First-principles data

Within PET-OMat-S (machine-learned potential), Ag3Y2In3 (space group P-6m2) is found to have a lowest ω_opt(Γ) (< 0 if imaginary) of -75.36 cm-1. CdZnSSe (space group R3m) was studied in MACE-MPA-0+D3(BJ) (machine-learned potential), where its lowest ω_opt(Γ) (< 0 if imaginary) equals 45.68 cm-1. Sn2Si3CGe4 (space group R3m) was studied in PET-MAD-S 1.6 (machine-learned potential), where its lowest ω_opt(Γ) (< 0 if imaginary) equals 35.13 cm-1. Within GGA-PBEsol, ScHf2TaO8 (space group I-4) (+3% biaxial strain in the (001) plane) is found to have a lowest ω_opt(Γ) (< 0 if imaginary) of 56.92 cm-1, a relative permittivity εr (electronic contribution, averaged over directions) of 5.345, a polarization-averaged long-wavelength refractive index of 2.312 and an optical birefringence (extraordinary minus ordinary) of -0.135. Within PET-OMAD-S (machine-learned potential), half-Heusler ZrCoBi (-1.5% uniaxial strain along [110]) is found to have a lowest ω_opt(Γ) (< 0 if imaginary) of 177.2 cm-1. Within GFN1-xTB (tight binding), WMoS2Se2 (space group P-6m2) (+2% uniaxial strain along [1-100]) is found to have a lowest ω_opt(Γ) (< 0 if imaginary) of 19.88 cm-1. PtLiSi (space group F-43m) (+2% biaxial strain in the (001) plane) was studied in MACE-MPA-0 (machine-learned potential), where its lowest ω_opt(Γ) (< 0 if imaginary) equals 227.2 cm-1. Within MACE-MPA-0+D3(BJ) (machine-learned potential), HfZr3S8 (space group Amm2) is found to have a lowest ω_opt(Γ) (< 0 if imaginary) of 50.24 cm-1. LuFeAl2O6 (space group R32) was studied in SevenNet-0 (machine-learned potential) (remark: not the ground state), where its lowest ω_opt(Γ) (< 0 if imaginary) equals -239.1 cm-1. HfTa2 (space group Fd-3m) was studied in vdW-DF-cx, where its lowest ω_opt(Γ) (< 0 if imaginary) equals 39.74 cm-1. Within DFT-LDA, BiPS4 (space group I-4) is found to have a lowest ω_opt(Γ) (< 0 if imaginary) of 41.64 cm-1. Within GGA-PBEsol, B2 AlPd (+1.6% uniaxial strain along [110]) is found to have a lowest ω_opt(Γ) (< 0 if imaginary) of 225.9 cm-1. Within PET-OMat-S (machine-learned potential), Li2CdPd (space group Fm-3m) (on the lattice of Li2CdPb) is found to have a lowest ω_opt(Γ) (< 0 if imaginary) of -28.81 cm-1. K2Se3 (space group Cmc2_1) was studied in r²SCAN, where its lowest ω_opt(Γ) (< 0 if imaginary) equals 49.88 cm-1. Within GGA-PBE, Mg3SSeTe (space group P3m1) is found to have a lowest ω_opt(Γ) (< 0 if imaginary) of 40.94 cm-1, a relative permittivity εr (electronic contribution, averaged over directions) of 4.843 and a polarization-averaged long-wavelength refractive index of 2.201. BaNb2P2O11 (space group R-3m) was studied in PET-OMat-S+D3(BJ) (machine-learned potential), where its lowest ω_opt(Γ) (< 0 if imaginary) equals -102.0 cm-1.